Cr1 O6 Sc1 Te1(0001) slab (space group P3̄1c) by r²SCAN+U -> surface energy 1.24 J/m2
Ge2 Th3 (space group P4/mbm) by DFT-r2SCAN -> resistivity times mean free path 19.5 10⁻¹⁶ Ω m², resistivity times mean free path, along the best axis 18.2 10⁻¹⁶ Ω m², resistivity times mean free path, along the worst axis 22.7 10⁻¹⁶ Ω m², spin polarisation of the current, negative for the minority spin 0.00 %
Cd1 Si1 Te3 (space group P3̄1m) by r²SCAN+D4 -> energy above competing phases 100 meV/atom, states at Fermi level 0.76 per eV per atom
YSiTe3 (space group R-3) by r²SCAN+rVV10 -> magnetic moment 0.00 μB/atom
Al4 B16 Mg3 Sc1 (space group P6/mmm), spin-orbit: if heavy by DFT-r2SCAN -> phonon-limited resistivity at 300 K along the best direction in r2SCAN, with any correction for spin-orbit coupling 6.15 μΩ cm, ratio of the highest to the lowest resistivity by direction in r2SCAN, with any correction for spin-orbit coupling 1.13, phonon-limited resistivity at 77 K by Ziman's formula 0.19 μΩ cm, rise of the phonon-limited resistivity with temperature at 300 K in r2SCAN, with any correction for spin-orbit coupling 0.584 % per K, Drude lifetime of the electrons at 300 K in r2SCAN, with any correction for spin-orbit coupling 38.5 fs, plasma energy in r2SCAN, with any correction for spin-orbit coupling 4.46 eV
Bi2 Hg5 (space group R3̄m) by r²SCAN+rVV10 -> formation energy 0.09 eV/atom
Au2 Hg1(110) slab (space group Immm) by r²SCAN+rVV10 -> surface energy 0.88 J/m2
Cl4 H2 S1 Zn4 (space group P3m1) by DFT-HSE06 -> calculated least direct gap 4.92 eV, density 2.74 g/cm³, energy above competing phases 29 meV/atom
Ba1 Mg1 O6 Sn2 (space group C2/m) by DFT-r2SCAN -> shear modulus 44 GPa, Young's modulus 112 GPa
Hf1 O6 Pb2 Ti1 (space group R3) by DFT-HSE06 -> calculated least direct gap 4.30 eV, calculated band gap with spin-orbit coupling 3.57 eV, density 6.41 g/cm³, energy above competing phases 22 meV/atom
Sr3Ti2Si(BO3)6 (space group P-1) by HSE06, on the structure from r²SCAN -> electronic permittivity in HSE06 3.27
Ca2TcC2 (space group Pnma) by DFT-PBEsol -> volume 17.3 Å³/atom
C8 Cl4 Mo2 N1 O2 (space group Cmmm) by DFT-r2SCAN -> width of the clear window above the lowest plasmon 0.43 eV, width of the hyperbolic range of photon energy 2.02 eV, chroma C* 22, lightness L* 60, redness a* 10, yellowness b* 20
PdSi3P4 (space group P-43m) by DFT-r2SCAN -> volume 18.3 Å³/atom
Ge6 Sn17 (space group I4̄3m) by DFT-r2SCAN -> density 5.05 g/cm³, energy above competing phases 117 meV/atom, cohesive energy 3.30 eV/atom
TiMo3N4 (space group P63mc) by DFT-r2SCAN -> magnetic moment 0.00 μB/atom
F1 K2 Na5 (space group P3̄m1) by DFT-r2SCAN -> shear modulus 3 GPa, Young's modulus 8 GPa
Cd2In6Sn2AsP9 (space group P1) by r²SCAN+rVV10 -> density 4.88 g/cm³, energy above competing phases 4 meV/atom, cohesive energy 3.30 eV/atom
cinnabar (HgS) (space group P3121) by r²SCAN+rVV10 -> energy above competing phases -158 meV/atom
Ru1 Se1 Si1 (space group P2₁/c) by DFT-HSE06 -> calculated least direct gap 1.54 eV
Bi1 O6 Sn1 Ti1 Tl1 (space group R3m) by DFT-r2SCAN -> density 8.20 g/cm³, energy above competing phases 96 meV/atom, cohesive energy 4.86 eV/atom
Au2Al7N7 (space group P3m1) by r²SCAN, for the best-conducting or the mean polarisation (remark: above a zero of ε1 at 0.56 eV that is too damped to count) -> energy of the lowest plasmon for the best-conducting or the mean polarisation 1.34 eV
Cd2 N3 Ta1 (space group Cmc2₁) by DFT-r2SCAN -> magnetic moment 0.00 μB/atom
Cu1 Mn1 S2(213) slab (space group I4̄2d) by DFT-r2SCAN -> surface energy 0.62 J/m2